DFT results

Crystal, Symmetry, Method, Remark, Cell parameter a [angstrom], c [angstrom]
Mg2Fe3P, R-3m, r²SCAN, not the ground state, 4.959, 11.36